Calculated properties

r²SCAN gives the In2AsP(110)/YPt2 interface an interface energy of 0.19 J/m².
r²SCAN predicts that the BAs(001)/Ni2Si interface has an interface energy of 1.46 J/m².
r²SCAN predicts that ZrOs on AlGaN2(10-10) has an interface energy of 0.88 J/m².
r²SCAN predicts that Ni3Si on AlSb(001) has an interface energy of 1.07 J/m².
r²SCAN gives ScCo on H-terminated diamond(001) an interface energy of 1.75 J/m².
r²SCAN gives the 4H-SiC(000-1)/Rh2Sn interface an interface energy of 0.75 J/m².
r²SCAN gives the AlGaAs2(001)/Mg2La interface an interface energy of -1.07 J/m².
r²SCAN gives Pd3Sn on CdTe(001) an interface energy of 0.49 J/m².
r²SCAN predicts that RuZn3 on α-Ga2O3(0001) has an interface energy of 0.60 J/m².
r²SCAN gives the AlN(000-1)/TaCo2Ga interface an interface energy of 2.79 J/m².
r²SCAN predicts that the β-Ga2O3(100)/Sc2Pt interface has an interface energy of -4.59 J/m².
r²SCAN gives PdSn on Ge(001) an interface energy of 0.76 J/m².
r²SCAN gives the CdTe(001)/TaSi2 interface an interface energy of 1.58 J/m².
r²SCAN gives PtSb on AlGaN2(000-1) an interface energy of 2.04 J/m².
r²SCAN gives the AlGaN2(000-1)/ReO3 interface an interface energy of -3.30 J/m².
r²SCAN predicts that the c-BN(110)/Hf2Ga3 interface has an interface energy of 2.89 J/m².
r²SCAN gives the GaP(001)/TiNi3 interface an interface energy of 0.77 J/m².
r²SCAN predicts that the ZnTe(001)/PdSn4 interface has an interface energy of 0.55 J/m².
r²SCAN gives the 6H-SiC(0001)/ScNi2Ga interface an interface energy of 1.15 J/m².
r²SCAN predicts that the GaAs(110)/Ni2Si interface has an interface energy of 1.48 J/m².
r²SCAN gives the ZnO(10-10)/Ni2P interface an interface energy of 1.35 J/m².
r²SCAN gives the c-BN(001)/Ni2Ga3 interface an interface energy of 4.52 J/m².
r²SCAN gives Rh2Ge on Si(110) an interface energy of -1.38 J/m².
r²SCAN predicts that the O-terminated diamond(001)/Au5Sn interface has an interface energy of -1.76 J/m².
r²SCAN predicts that the 6H-SiC(000-1)/ZrCu5 interface has an interface energy of 1.73 J/m².
r²SCAN gives the β-Ga2O3(100)/Ni2B interface an interface energy of 2.51 J/m².
r²SCAN predicts that BeCu on In2AsP(001) has an interface energy of 1.23 J/m².
r²SCAN predicts that the Si(110)/PdSi interface, with Zn segregated at the interface has an interface energy of 0.91 J/m².
r²SCAN gives the Si(001)/LaSi interface, with Al segregated at the interface an interface energy of 0.47 J/m².
r²SCAN gives the AlN(000-1)/AuCu3 interface an interface energy of 1.92 J/m².
r²SCAN predicts that the Si(110)/NiSi2 interface, with Ga segregated at the interface has an interface energy of 0.78 J/m².
r²SCAN predicts that YPt2 on H-terminated diamond(110) has an interface energy of 0.47 J/m².